At the HSE06 on r2SCAN geometries level, an O atom (bonded to 2 Ga and 1 Zn at 1.85 to 1.94 Å) in a-Ga-Zn-O (cation ratio Ga:Zn = 5:1) (undefected host, quenched structure no. 5) (remark: such values missed their lab check; a learned potential made the glass) shows a ¹⁷O quadrupolar coupling constant C_Q of 6.79 MHz.

At the r2SCAN meta-GGA level, an O atom (bonded to 1 In and 2 Ga; 3.18 Å from the defect) at an O vacancy (charge +2; the missing O was bonded to 1 In, 1 Ga and 1 Zn; nearest metals Zn at 2.2 Å, In at 2.4 Å, Ga at 2.7 Å, Ga at 3.2 Å and Ga at 3.8 Å) in a-InGaZnO (In:Ga:Zn = 1:4:1) (remark: such values missed their lab check; a learned potential made the glass) shows a ¹⁷O quadrupolar coupling constant C_Q of 4.54 MHz and an EFG asymmetry parameter η of 0.83.

According to r2SCAN meta-GGA, an O atom (bonded to 3 Ga at 1.86 to 2.10 Å) in a-InGaZnO (In:Ga:Zn = 2:3:1) (undefected host, quenched structure no. 4) (remark: such values missed their lab check; a learned potential made the glass; the sign means little, as η is near 1) has a ¹⁷O quadrupolar coupling constant C_Q of 3.93 MHz and an EFG asymmetry parameter η of 0.92.

According to HSE06 on r2SCAN geometries, an O atom (neighbours Zn at 2.03 Å (which has 5 O), In at 2.05 Å (4 O), In at 2.11 Å (4 O); 2.75 Å from the defect) at an O vacancy holding two H (charge 0; as two H on metals; the missing O was bonded to 4 In; nearest metals In at 2.1 Å, In at 2.2 Å, In at 2.3 Å, In at 2.4 Å and Ga at 3.2 Å) in amorphous In-Ga-Zn oxide (In:Ga:Zn = 4:1:1) (remark: such values missed their lab check; a learned potential made the glass) has a ¹⁷O quadrupolar coupling constant C_Q of 6.12 MHz and an EFG asymmetry parameter η of 0.33.